DFT results

In the lab, NiSi (Pnma) shows a band gap of 0 eV (metallic, no gap).
Task: estimate the optB86b-vdW result for B20 NiSi in P213.
Answer: calculated band-gap energy 0.00 eV

Task: estimate the HSE06@PBE result for AlB3N4 in Pmm2 (at 2 GPa).
Answer: calculated band-gap energy 3.66 eV